Simulation summary

IrH(CO)4 + O2 + H2 thermal ALD of Ir on an Ir(111) substrate, reactants dosed in the order listed, doses: 10 Pa for 2 s then 100 Pa for 10 s then 100 Pa for 10 s, with 5 s purges by a mean-field microkinetic model on rev-vdW-DF2 (worse than guessing on published processes) (remark: this model missed its lab check; the model has no sink for the precursor's carbon, so any that stays limits growth; unlimited, CVD-like growth from an endless supply of gas) → net per-cycle Ir growth at 100 °C 5.8 atoms/nm², net per-cycle Ir growth at 200 °C 1800 atoms/nm², net per-cycle Ir growth at 300 °C 120000 atoms/nm²
thermal ALD of IrSi on Si-terminated IrSi(011) (axes b < a < c) from Ir(acac)(CO)2, then Si2Cl6, then H2, doses: 10 Pa for 2 s then 100 Pa for 10 s then 100 Pa for 10 s, with 5 s purges, acac: acetylacetonate by a mean-field microkinetic model on rev-vdW-DF2 (worse than guessing on published processes) (remark: this model missed its lab check; growth from the precursor alone may be false; the precursor already loosens a ligand as it lands; the model has no sink for the precursor's carbon, so any that stays limits growth; saturation is unsure, as dense layers rebuild the surface; unlimited, CVD-like growth from an endless supply of gas, off the film's composition, with solid SiO2 favoured) → net per-cycle Ir growth at 400 °C 34 atoms/nm², net per-cycle Si growth at 400 °C 1.1 atoms/nm²